## Zr3PtS4Te4 (Pm), Br substituting for S (site 1 of 4), 1 in 8
rVV10 results
energy of substitution: -0.07 eV